Simulation summary

| formula | case | functional | remark | min. Ir-Ir bond distance [Å] | maximum bond distance r_max(Ir–Ir) [Å] | Ir(surface)-I(adsorbate) bond distance [Å] |
|---|---|---|---|---|---|---|
| Ir(111) with one fcc-bound O atom per four top-layer Ir atoms (2×2 periodicity) | surface Ir atom (bonded to 9 Ir, and to I of the adsorbate; 1.3 Å below the adsorbate-free surface's top heavy atom; one of 3 alike) beside reacted HI (split into I (on Ir) and H (on O)), adsorbed at a surface density of 0.98 × 10¹⁴ per cm² | r²SCAN+rVV10 | other products may be lower | 2.64 | 2.77 | 2.82 |